Relaxed structures from a DFT study of interstitial O near the interface of SiO2 on the polar faces of Al0.25Ga0.75N

They can include metastable forms and reference structures, such as a clean host or a free molecule. Learned potentials proposed many of the starting structures, and made any amorphous part.

A periodic cell (Al20Ga59H6N75O74Si33, charge +1, net moment 1 μB), relaxed in HSE06:
267
Lattice="11.4786 0 0 -0.4415 11.4701 0 0.8757 -0.6175 24.9292" pbc="T T T"
N 8.539 7.178 0.484
N 4.64 11.021 0.625
N 9.412 4.148 0.689
N 6.247 4.877 0.746
N 3.287 5.73 0.745
N 0.181 6.461 0.715
N 5.434 7.918 0.681
N 1.894 0.373 0.833
N 10.384 1.129 0.946
N 7.237 1.893 0.871
N 1.056 3.394 0.864
N 2.346 8.823 0.87
N 10.786 9.573 0.87
N 7.803 10.309 0.856
N 4.147 2.666 0.965
Ga 8.036 5.402 1.235
Ga 3.759 0.815 1.313
Ga 11.165 4.699 1.327
Ga 10.317 7.719 1.256
Ga 7.242 8.492 1.3
Ga 6.811 0.076 1.352
Al 0.615 1.646 1.444
Ga 9.023 2.389 1.411
Ga 2.814 3.962 1.439
Al 5.03 6.163 1.374
Ga 1.919 6.966 1.388
Ga 4.196 9.29 1.371
Al 1.041 10.091 1.402
Al 9.498 10.852 1.446
Ga 5.92 3.158 1.505
N 8.053 5.446 3.238
N 10.297 7.718 3.235
N 6.796 0.083 3.311
N 3.743 0.838 3.296
N 0.652 1.634 3.316
N 11.186 4.69 3.284
N 5.023 6.212 3.288
N 1.982 6.991 3.346
N 7.182 8.473 3.259
N 4.158 9.219 3.333
N 1.114 9.985 3.282
N 9.463 10.787 3.322
N 8.994 2.4 3.356
N 5.927 3.194 3.418
N 2.829 3.99 3.375
Ga 1.971 0.336 3.908
Ga 10.346 1.119 3.923
Ga 4.14 2.643 3.945
Ga 1.045 3.432 3.938
Ga 9.408 4.206 3.917
Al 6.339 4.967 3.913
Al 3.288 5.734 3.938
Ga 0.17 6.469 3.909
Ga 8.533 7.213 3.893
Al 5.463 7.967 3.903
Al 2.41 8.749 3.933
Ga 10.787 9.495 3.895
Ga 7.677 10.266 3.916
Ga 7.232 1.866 3.968
Ga 4.604 11.027 3.951
N 1.956 0.339 5.847
N 6.346 4.963 5.814
N 3.259 5.745 5.837
N 5.447 8.01 5.806
N 10.788 9.505 5.839
N 10.34 1.105 5.865
N 7.213 1.832 5.907
N 4.133 2.64 5.889
N 1.011 3.437 5.876
N 9.46 4.208 5.871
N 0.198 6.444 5.88
N 8.544 7.239 5.853
N 2.423 8.733 5.852
N 7.644 10.302 5.881
N 4.62 11.009 5.911
Ga 9.002 2.39 6.446
Ga 2.798 3.947 6.448
Al 1.947 6.97 6.43
Al 6.79 0.083 6.485
Ga 3.718 0.838 6.486
Ga 0.631 1.62 6.472
Ga 5.916 3.179 6.476
Al 11.199 4.685 6.452
Ga 8.097 5.455 6.504
Ga 5.038 6.235 6.505
Ga 10.317 7.736 6.469
Ga 7.201 8.5 6.499
Al 4.171 9.247 6.452
Ga 1.07 10.029 6.462
Ga 9.448 10.779 6.452
N 11.201 4.657 8.34
N 1.949 6.951 8.34
N 6.784 0.102 8.383
N 3.686 0.877 8.441
N 0.664 1.572 8.419
N 8.998 2.376 8.371
N 5.882 3.22 8.436
N 2.827 3.91 8.385
N 10.293 7.763 8.423
N 4.206 9.225 8.366
N 1.078 10.087 8.431
N 9.461 10.762 8.397
N 8.05 5.436 8.464
N 5.083 6.241 8.497
N 7.158 8.476 8.467
Al 4.132 2.669 8.925
Ga 0.136 6.452 8.921
Ga 2.406 8.761 8.892
Al 1.968 0.362 9.041
Ga 10.328 1.098 8.97
Ga 7.227 1.906 9.005
Ga 1.055 3.381 9.022
Ga 9.429 4.158 8.993
Ga 3.303 5.67 9.015
Ga 7.679 10.277 8.992
Ga 4.581 11.036 9.005
Al 6.331 4.943 9.118
Ga 8.526 7.228 9.09
Al 5.447 8.001 9.142
Ga 10.796 9.528 9.074
N 4.095 2.721 10.762
N 2.385 8.687 10.823
N 10.317 1.115 10.882
N 9.445 4.109 10.911
N 0.185 6.475 10.862
N 7.715 10.286 10.912
N 1.997 0.378 10.995
N 7.275 1.912 10.96
N 1.01 3.306 10.973
N 3.23 5.717 11.001
N 8.536 7.222 11.045
N 4.545 11.02 10.996
N 6.314 4.924 11.084
Al 1.911 6.954 11.116
N 5.37 8.078 11.145
N 10.847 9.562 11.117
Ga 6.804 0.11 11.483
Ga 3.806 0.989 11.454
Al 9.037 2.373 11.528
Ga 5.831 3.073 11.547
Ga 11.218 4.664 11.467
Ga 9.448 10.831 11.524
Al 0.569 1.54 11.551
Ga 2.77 3.891 11.632
Ga 8.148 5.387 11.61
Al 3.965 9.33 11.621
Ga 1.211 10.036 11.567
Ga 10.345 7.716 11.714
Ga 7.24 8.543 11.673
Ga 4.984 6.217 11.791
O 5.096 2.002 13.005
O 2.677 9.713 13.067
O 11.736 1.005 13.187
O 9.356 2.231 13.235
H 2.804 3.806 13.158
O 11.314 5.126 13.237
O 6.933 -0.108 13.25
O 8.605 5.191 13.37
O 7.662 8.927 13.433
O 4.976 6.095 13.629
O 9.091 11.115 13.724
Si 10.314 1.148 13.938
Si 7.534 10.426 14.001
Si 10 5.125 14.109
H 10.017 7.441 14.499
Si 5.192 2.282 14.607
Si 2.976 9.286 14.649
O 3.251 7.707 14.685
O 6.35 3.435 14.785
O 4.355 10.069 14.877
Si 4.132 6.371 14.969
O 3.709 2.698 15.102
O 9.952 6.641 15.06
O 3.006 5.225 15.238
O 10.171 4.16 15.356
O 5.636 1.03 15.501
O 10.607 1.556 15.473
O 6.922 10.462 15.506
O 1.149 3.285 15.697
O 1.778 9.575 15.698
Si 2.705 3.743 15.81
O 7.705 5.584 15.844
Si 5.381 10.93 15.777
Si 11.077 3.008 16.048
Si 7.084 4.055 16.084
O 5.035 6.564 16.346
Si 8.781 6.692 16.32
O 8.538 8.281 16.485
O 10.783 9.655 16.501
O 8.149 3.036 16.739
Si 0.84 9.403 17.025
O 5.927 4.265 17.187
Si 9.382 9.438 17.307
O 4.924 10.609 17.273
O 3.037 3.739 17.368
O 10.628 3.079 17.607
O 8.523 10.776 17.601
Si 5.552 5.758 17.687
O 9.429 6.177 17.686
O 0.898 7.912 17.711
Si 9.069 2.978 18.09
O 1.275 10.556 18.088
O 6.912 6.293 18.462
Si 3.088 4.591 18.721
O 4.357 5.61 18.747
Si 5.343 -0.366 18.801
O 1.759 5.521 18.793
O 9.83 8.946 18.777
O 8.893 1.601 18.879
Si 8.415 5.788 18.92
Si 8.418 0.07 18.954
O 4.426 0.961 18.964
O 6.843 0.052 19.148
O 8.575 4.185 19.064
Si 1.304 7.053 19.06
Si 1.586 -0.36 19.625
O 2.606 7.831 19.595
O 4.412 9.804 19.637
O 3.296 3.436 19.821
O 2.072 1.153 19.89
Si 3.548 1.849 20.021
Si 9.904 9.862 20.131
O 11.092 10.943 20.073
O 8.922 6.537 20.236
O 11.577 6.917 20.155
O 8.573 10.752 20.234
Si 3.2 9.085 20.407
O 2.023 10.172 20.586
Si 10.217 7.147 21.01
O 10.077 8.741 21.255
O 4.366 1.801 21.404
O 3.515 8.522 21.881
O 5.709 -0.364 22.12
O 10.12 6.472 22.504
Si 5.265 1.11 22.551
O 1.349 7.394 23.125
Si 2.535 8.456 23.149
O 6.167 8.575 23.105
O 6.547 1.843 23.225
O 11.457 4.33 23.317
O 2.738 4.805 23.335
O 10.24 1.924 23.371
O 8.761 4.047 23.386
O 7.49 6.241 23.416
O 4.919 6.353 23.353
O 1.978 9.951 23.45
O 5.209 3.856 23.463
Ga 6.002 10.291 23.542
O 1.564 0.945 23.559
O 8.79 8.341 23.556
O 10.342 10.369 23.632
O 7.737 10.871 23.6
O 4.136 0.71 23.727
Ga 7.002 3.615 23.715
Ga 1.172 5.64 23.674
Si 9.018 6.761 23.666
Si 10.209 3.461 23.797
Si 6.2 7.188 23.811
Ga 11.301 0.603 23.894
Si 4.209 5.01 23.868
Si 2.735 -0.034 24.002
Si 8.878 9.86 24.015
O 3.588 8.205 24.405
H 8.075 1.235 24.775
H 1.96 2.748 24.769
H 11.629 9.053 24.779
H 5.059 2.118 24.88

A periodic cell (Al20Ga59H6N75O74Si33, charge -1, net moment 1 μB), relaxed in HSE06:
267
Lattice="11.4786 0 0 -0.4415 11.4701 0 0.8757 -0.6175 24.9292" pbc="T T T"
N 2.3 8.826 0.36
N 8.488 7.194 0.478
N 3.337 5.762 0.649
N 9.406 4.173 0.676
N 6.248 4.858 0.733
N 0.184 6.456 0.696
Ga 4.22 9.211 0.73
N 7.776 10.385 0.805
N 1.895 0.409 0.874
N 10.396 1.159 0.925
N 7.222 1.884 0.857
N 4.121 2.685 0.943
N 1.053 3.409 0.852
N 10.769 9.572 0.85
N 4.567 11.064 1.068
Ga 10.3 7.715 1.229
Ga 11.164 4.713 1.338
Ga 8.02 5.422 1.251
Ga 1.96 7.046 1.254
N 5.457 7.939 1.342
Ga 7.239 8.547 1.346
Al 1.087 10.051 1.295
Ga 6.82 0.093 1.44
Ga 9.015 2.405 1.394
Ga 2.812 4.021 1.397
Al 5.049 6.165 1.398
Al 9.496 10.876 1.423
Ga 3.678 0.893 1.468
Al 0.611 1.666 1.465
Ga 5.905 3.156 1.513
N 8.04 5.462 3.241
N 1.993 7.032 3.242
N 10.3 7.723 3.208
N 1.099 9.997 3.209
N 0.634 1.657 3.326
N 8.982 2.423 3.34
N 2.805 4.02 3.341
N 11.178 4.705 3.281
N 4.994 6.124 3.315
N 7.276 8.536 3.304
N 9.459 10.82 3.3
N 6.809 0.112 3.37
N 3.703 0.914 3.394
N 5.919 3.198 3.421
N 4.074 9.312 3.383
Al 5.418 8.017 3.506
Ga 1.938 0.332 3.915
Ga 10.331 1.14 3.924
Ga 1.04 3.452 3.937
Ga 9.399 4.228 3.918
Al 6.325 4.975 3.938
Al 3.272 5.761 3.923
Ga 0.192 6.498 3.866
Ga 8.537 7.234 3.909
Al 2.405 8.786 3.898
Ga 10.785 9.511 3.852
Ga 7.226 1.891 3.995
Ga 4.122 2.705 3.982
Ga 7.691 10.29 3.963
Ga 4.576 11.035 3.951
N 5.437 8.024 5.726
N 6.344 4.969 5.832
N 3.225 5.764 5.826
N 0.193 6.458 5.849
N 2.381 8.74 5.84
N 10.772 9.522 5.809
N 1.933 0.348 5.853
N 10.324 1.123 5.865
N 7.203 1.859 5.928
N 4.118 2.677 5.917
N 1.002 3.453 5.874
N 9.452 4.221 5.87
N 8.542 7.244 5.862
N 7.638 10.327 5.912
N 4.61 11.047 5.93
Al 11.19 4.705 6.445
Ga 5.029 6.286 6.448
Al 1.929 6.99 6.429
Al 4.168 9.248 6.373
Al 6.774 0.102 6.497
Ga 3.704 0.855 6.483
Ga 0.617 1.636 6.473
Ga 8.992 2.41 6.46
Ga 5.905 3.203 6.504
Ga 2.781 3.979 6.465
Ga 8.089 5.471 6.517
Ga 10.31 7.751 6.454
Ga 7.155 8.502 6.456
Ga 1.054 10.033 6.458
Ga 9.44 10.79 6.456
N 11.186 4.669 8.335
N 1.93 6.96 8.34
N 4.189 9.233 8.335
N 6.77 0.117 8.397
N 3.67 0.893 8.446
N 0.648 1.587 8.42
N 8.984 2.39 8.382
N 2.808 3.924 8.399
N 10.283 7.774 8.407
N 1.065 10.1 8.426
N 9.448 10.773 8.396
N 5.87 3.231 8.459
N 8.043 5.445 8.475
N 5.069 6.248 8.482
N 7.142 8.483 8.454
Al 4.117 2.682 8.935
Ga 0.115 6.463 8.931
Ga 2.398 8.772 8.879
Al 1.953 0.374 9.037
Ga 10.313 1.108 8.97
Ga 7.213 1.915 9.024
Ga 1.034 3.396 9.035
Ga 9.419 4.17 9.015
Ga 3.294 5.688 9.012
Ga 7.66 10.278 8.986
Ga 4.564 11.035 8.995
Al 6.321 4.961 9.126
Ga 8.514 7.246 9.092
Al 5.427 8.009 9.117
Ga 10.783 9.536 9.068
N 4.082 2.729 10.774
N 2.364 8.694 10.821
N 10.298 1.118 10.877
N 9.436 4.104 10.928
N 0.156 6.484 10.861
N 7.693 10.289 10.914
N 1.983 0.385 10.995
N 7.254 1.915 10.976
N 0.991 3.307 10.984
N 3.208 5.724 11.003
N 8.536 7.241 11.042
N 4.529 11.018 11.003
N 6.312 4.934 11.098
Al 1.883 6.958 11.116
N 5.344 8.075 11.135
N 10.827 9.573 11.073
Ga 6.79 0.109 11.507
Ga 3.795 0.993 11.459
Al 9.02 2.369 11.549
Ga 11.2 4.672 11.515
Ga 1.177 10.041 11.544
Ga 9.432 10.827 11.508
Al 0.545 1.536 11.555
Ga 5.817 3.082 11.563
Ga 2.748 3.898 11.64
Al 3.943 9.326 11.626
Ga 8.159 5.406 11.651
Ga 10.333 7.734 11.73
Ga 7.216 8.54 11.672
Ga 4.968 6.217 11.792
O 5.06 1.99 13.021
O 2.66 9.688 13.095
O 11.701 0.939 13.17
O 9.308 2.127 13.242
H 2.8 3.804 13.167
O 6.928 -0.069 13.282
O 11.368 5.121 13.26
H 10.536 7.838 13.251
O 8.679 5.231 13.374
O 7.507 8.917 13.447
O 4.948 6.034 13.629
O 9.064 11.035 13.749
Si 10.284 1.067 13.945
Si 7.48 10.408 14.033
Si 10.066 5.213 14.182
Si 5.18 2.263 14.625
O 3.251 7.668 14.672
Si 2.986 9.247 14.668
O 6.352 3.402 14.775
O 4.368 10.028 14.881
Si 4.122 6.33 14.977
O 3.707 2.691 15.144
O 10.151 3.988 15.231
O 10.067 6.525 15.171
O 2.99 5.198 15.282
O 5.587 1.005 15.537
O 10.621 1.442 15.48
O 6.883 10.464 15.554
O 1.141 3.216 15.712
Si 2.677 3.715 15.846
O 1.872 9.525 15.81
Si 5.334 10.906 15.828
O 7.723 5.554 15.889
Si 11.052 2.929 16.011
Si 7.096 4.044 16.067
O 5.03 6.542 16.347
Si 8.918 6.626 16.28
O 8.603 8.22 16.516
O 10.907 9.574 16.611
O 8.116 2.979 16.729
Si 0.953 9.35 17.146
O 5.909 4.23 17.156
Si 9.463 9.341 17.322
O 4.791 10.58 17.308
O 2.968 3.719 17.417
O 10.596 3.013 17.577
O 8.634 10.713 17.588
Si 5.565 5.723 17.675
O 9.437 6.131 17.732
O 1.079 7.905 17.921
Si 9.04 2.925 18.067
O 1.375 10.523 18.202
O 6.897 6.233 18.493
O 4.367 5.58 18.739
Si 3.114 4.55 18.773
O 9.863 8.874 18.822
Si 8.444 -0.016 18.901
O 8.834 1.539 18.853
Si 8.407 5.736 18.92
Si 4.877 10.996 18.867
O 1.803 5.484 18.971
O 6.875 -0.167 19.063
O 4.492 0.895 19.135
O 8.555 4.121 19.06
Si 1.359 7.009 19.276
Si 1.624 -0.4 19.728
O 4.354 9.707 19.721
O 3.378 3.387 19.856
O 2.092 1.125 19.969
O 2.596 7.727 20.026
Si 3.572 1.807 20.133
O 11.114 10.886 20.125
Si 9.92 9.808 20.151
O 8.586 10.708 20.227
O 8.899 6.452 20.269
O 11.55 6.849 20.262
Si 3.206 9.068 20.677
O 2.032 10.171 20.758
Si 10.16 7.094 21.055
O 10.04 8.698 21.292
O 4.282 1.787 21.578
O 6.447 8.189 21.617
O 5.878 -0.243 21.738
O 3.618 8.719 22.217
Ga 6.409 9.883 22.374
Si 5.319 1.014 22.557
O 10.04 6.461 22.562
Si 6.117 7.398 22.985
O 5.383 4.15 23.203
O 1.543 7.304 23.17
O 6.46 1.857 23.331
O 11.475 4.318 23.274
O 2.797 4.725 23.317
O 4.726 6.596 23.268
O 7.718 10.753 23.289
O 10.276 1.936 23.371
O 8.769 4.077 23.369
O 7.339 6.35 23.401
O 1.658 0.895 23.525
Si 2.652 8.388 23.522
O 8.732 8.361 23.549
O 10.33 10.406 23.635
O 4.293 0.354 23.699
Ga 7.02 3.646 23.732
Ga 1.229 5.571 23.678
Si 8.907 6.777 23.689
O 1.931 9.851 23.667
Si 10.219 3.481 23.791
Si 4.268 5.107 23.772
Ga 11.367 0.623 23.885
O 5.894 8.743 23.918
Si 2.787 -0.103 24.045
Si 8.856 9.887 23.974
H 8.013 1.224 24.765
H 1.951 2.759 24.758
H 11.6 9.053 24.761
H 5.097 2.037 24.859

A periodic cell (Al20Ga59H6N75O74Si33, charge +2), relaxed in HSE06:
267
Lattice="11.4786 0 0 -0.4415 11.4701 0 0.8757 -0.6175 24.9292" pbc="T T T"
N 8.544 7.174 0.493
N 4.645 11.02 0.625
N 9.418 4.145 0.696
N 3.292 5.729 0.75
N 0.185 6.458 0.721
N 5.44 7.917 0.683
N 1.9 0.37 0.835
N 6.252 4.875 0.751
N 7.243 1.891 0.873
N 1.062 3.393 0.867
N 2.351 8.821 0.872
N 10.792 9.569 0.877
N 7.808 10.306 0.866
N 10.39 1.126 0.952
N 4.153 2.663 0.966
Ga 8.041 5.398 1.233
Ga 6.815 0.074 1.347
Ga 3.765 0.813 1.306
Ga 11.171 4.697 1.326
Ga 10.322 7.715 1.256
Ga 7.247 8.489 1.298
Al 0.621 1.643 1.439
Ga 9.029 2.385 1.409
Ga 2.82 3.96 1.435
Al 5.036 6.161 1.371
Ga 1.924 6.964 1.385
Ga 4.202 9.288 1.364
Al 1.047 10.088 1.401
Al 9.505 10.85 1.447
Ga 5.926 3.155 1.502
N 8.06 5.444 3.245
N 10.305 7.716 3.245
N 6.803 0.082 3.312
N 3.75 0.837 3.296
N 0.66 1.633 3.316
N 11.195 4.688 3.292
N 5.03 6.211 3.289
N 7.19 8.471 3.264
N 4.165 9.218 3.333
N 1.12 9.984 3.288
N 9.472 10.785 3.329
N 9.001 2.397 3.359
N 5.934 3.191 3.42
N 2.837 3.987 3.376
N 1.989 6.99 3.353
Ga 1.98 0.337 3.901
Ga 10.355 1.12 3.917
Ga 4.148 2.64 3.938
Ga 1.055 3.428 3.931
Ga 9.415 4.202 3.909
Al 6.345 4.963 3.905
Al 3.297 5.73 3.932
Ga 0.179 6.467 3.906
Ga 8.54 7.21 3.89
Al 5.469 7.966 3.895
Al 2.419 8.749 3.926
Ga 10.796 9.493 3.893
Ga 7.683 10.266 3.906
Ga 4.611 11.027 3.944
Ga 7.239 1.864 3.963
N 1.965 0.341 5.848
N 6.352 4.959 5.813
N 3.27 5.741 5.837
N 5.454 8.009 5.804
N 10.351 1.107 5.867
N 7.222 1.831 5.909
N 4.14 2.638 5.89
N 1.022 3.433 5.875
N 9.468 4.203 5.872
N 0.207 6.443 5.897
N 8.553 7.237 5.866
N 2.434 8.735 5.853
N 10.797 9.504 5.851
N 7.652 10.303 5.882
N 4.629 11.01 5.912
Ga 9.009 2.388 6.441
Ga 2.807 3.943 6.442
Al 11.208 4.674 6.437
Al 1.967 6.972 6.416
Al 4.183 9.249 6.444
Ga 1.087 10.033 6.446
Ga 9.453 10.785 6.436
Al 6.796 0.083 6.479
Ga 3.728 0.837 6.48
Ga 0.642 1.62 6.47
Ga 5.922 3.174 6.468
Ga 8.103 5.444 6.486
Ga 5.048 6.233 6.493
Ga 10.325 7.735 6.46
Ga 7.204 8.504 6.481
N 11.21 4.645 8.334
N 1.977 6.955 8.336
N 6.795 0.099 8.385
N 3.695 0.876 8.441
N 0.675 1.574 8.429
N 9.007 2.376 8.376
N 5.888 3.213 8.436
N 2.833 3.907 8.388
N 4.218 9.226 8.364
N 1.096 10.095 8.431
N 9.469 10.77 8.394
N 8.053 5.423 8.457
N 5.098 6.242 8.494
N 10.304 7.762 8.461
N 7.16 8.48 8.461
Al 4.14 2.664 8.923
Ga 0.181 6.429 8.85
Ga 2.425 8.769 8.884
Al 1.983 0.37 9.047
Ga 10.339 1.105 8.969
Ga 7.233 1.903 9
Ga 1.065 3.38 9.029
Ga 9.438 4.155 8.986
Ga 3.327 5.661 9.003
Ga 8.494 7.212 9.03
Ga 10.817 9.565 9.014
Ga 7.688 10.278 8.986
Ga 4.589 11.038 9.001
Al 6.332 4.933 9.109
Al 5.453 8.002 9.137
N 4.099 2.719 10.764
N 0.225 6.474 10.818
N 2.408 8.695 10.821
N 10.332 1.106 10.886
N 9.456 4.114 10.91
N 7.738 10.277 10.907
N 2.003 0.38 11.009
N 7.283 1.905 10.964
N 1.009 3.324 10.997
N 3.25 5.714 10.995
N 8.545 7.208 11.029
N 4.552 11.019 10.991
N 6.316 4.92 11.076
Al 1.954 6.961 11.086
Ga 10.347 7.714 11.235
N 5.398 8.078 11.155
N 10.864 9.545 11.169
Ga 6.812 0.101 11.473
Ga 3.823 0.991 11.474
Al 9.046 2.37 11.518
Ga 5.835 3.065 11.548
Ga 11.214 4.673 11.487
Al 0.578 1.545 11.563
Ga 2.786 3.893 11.636
Ga 8.136 5.358 11.606
Al 3.99 9.333 11.631
Ga 1.252 10.041 11.595
Ga 9.45 10.838 11.551
Ga 7.255 8.553 11.683
Ga 4.996 6.215 11.801
O 5.096 1.981 13.004
O 2.675 9.709 13.077
O 6.908 -0.229 13.224
O 11.737 1.024 13.2
O 9.36 2.258 13.223
H 2.82 3.821 13.163
O 11.191 5.39 13.184
O 8.525 5.214 13.378
O 7.814 8.899 13.429
O 4.989 6.116 13.633
O 9.531 -0.325 13.714
Si 10.312 1.182 13.943
Si 7.562 10.394 14.004
Si 9.923 5.219 14.115
H 9.625 7.536 14.546
Si 5.181 2.259 14.614
O 3.231 7.692 14.691
Si 2.958 9.272 14.67
O 6.325 3.422 14.8
O 4.342 10.041 14.909
Si 4.133 6.366 14.976
O 3.695 2.664 15.108
O 9.811 6.731 15.057
O 3.024 5.202 15.216
O 10.196 4.231 15.319
O 5.654 0.999 15.477
O 10.582 1.609 15.472
O 6.93 10.421 15.493
O 1.141 3.307 15.677
O 1.739 9.56 15.694
Si 2.705 3.732 15.811
Si 5.391 10.903 15.785
O 7.66 5.572 15.868
Si 11.068 3.061 16.04
Si 7.052 4.038 16.107
O 5.026 6.553 16.357
Si 8.698 6.693 16.387
O 10.734 9.626 16.501
O 8.459 8.28 16.555
O 8.146 3.042 16.742
Si 0.799 9.39 17.028
O 5.899 4.246 17.211
Si 9.345 9.437 17.341
O 4.966 10.607 17.29
O 3.024 3.742 17.368
O 10.616 3.137 17.593
O 8.492 10.777 17.622
Si 5.533 5.746 17.705
O 9.409 6.161 17.708
O 0.872 7.902 17.712
Si 9.066 2.987 18.097
O 1.228 10.551 18.083
O 6.901 6.282 18.469
Si 3.068 4.586 18.73
Si 5.348 -0.36 18.818
O 1.74 5.516 18.797
O 4.337 5.608 18.76
O 9.818 8.953 18.802
O 8.921 1.603 18.876
Si 8.411 0.084 18.979
O 4.409 0.953 18.956
Si 8.4 5.776 18.953
O 8.555 4.174 19.085
Si 1.293 7.051 19.065
O 6.837 0.093 19.181
Si 1.57 -0.365 19.625
O 2.601 7.831 19.581
O 4.416 9.802 19.64
O 3.279 3.428 19.822
O 2.06 1.148 19.887
Si 3.536 1.84 20.02
O 11.083 10.944 20.099
O 11.569 6.923 20.164
Si 9.893 9.868 20.158
O 8.912 6.534 20.258
O 8.564 10.761 20.256
Si 3.198 9.081 20.401
O 2.02 10.166 20.573
Si 10.213 7.148 21.025
O 10.064 8.741 21.276
O 4.362 1.792 21.4
O 3.509 8.515 21.875
O 5.712 -0.366 22.118
Si 5.266 1.109 22.548
O 10.126 6.468 22.516
O 1.349 7.393 23.134
Si 2.536 8.454 23.148
O 6.171 8.572 23.103
O 6.551 1.841 23.22
O 11.465 4.322 23.325
O 2.741 4.802 23.341
O 10.238 1.917 23.382
O 8.767 4.048 23.395
O 7.492 6.234 23.421
O 4.922 6.352 23.356
O 1.981 9.951 23.447
O 5.213 3.852 23.47
Ga 6.007 10.288 23.535
O 1.567 0.946 23.569
O 8.788 8.333 23.572
O 10.348 10.362 23.643
O 7.742 10.867 23.611
O 4.141 0.708 23.728
Ga 7.007 3.612 23.711
Ga 1.175 5.638 23.674
Si 9.02 6.753 23.674
Si 10.215 3.457 23.802
Si 6.205 7.185 23.81
Ga 11.305 0.597 23.894
Si 4.213 5.008 23.869
Si 2.74 -0.036 24.001
Si 8.883 9.854 24.022
O 3.591 8.206 24.406
H 8.082 1.234 24.777
H 1.964 2.748 24.772
H 11.633 9.048 24.785
H 5.066 2.117 24.88
